| Compound | Symmetry | Method | Hill-averaged shear modulus G_H [GPa] | Hill-averaged Young's modulus [GPa] | C11 [GPa] | C12 [GPa] | C44 [GPa] | ν_VRH |
|---|---|---|---|---|---|---|---|---|
| Sr6ZrO8 | Fm-3m | rigid-ion Morse (force field) | 40.36 | 101.7 | 139.9 | 36.23 | 34.10 | 0.261 |